formula  case  method  remark  result
amorphous InGaZnO4 with an O vacancy, quenched at a rate of 270 K/ps  mean over sites  HSE06 (relaxed in HSE06)  a learned potential made the glass; not checked against measurements  E_m,min for one vacancy hop, q = +2 0.68 eV
interstitial H in amorphous In-Ga-Zn oxide (In:Ga:Zn = 5:1:3)  mean over sites  HSE06 (relaxed in HSE06)  a learned potential made the glass; not checked against measurements; in r2SCAN it would probably ionise first at some sites; a larger cell would probably lower r2SCAN's barrier at some sites  smallest activation energy for an elementary H jump between metal cations, charge state -1 0.78 eV
interstitial H in amorphous In-Ga oxide (In:Ga = 3:1)  mean over 3 sites with 1 In + 1 Ga around the hydroxyl's O  HSE06  a learned potential made the glass; not checked against measurements  lowest single-hop oxygen-to-oxygen proton migration barrier, charge +1 0.68 eV
H interstitial in amorphous In-Ga-Zn-O (In:Ga:Zn = 2:1:3)  mean over 4 sites with 1 In around the site  HSE06  a learned potential made the glass; not checked against measurements; in r2SCAN it would probably ionise first at some sites  smallest activation energy for an elementary H jump between metal cations, charge state -1 0.71 eV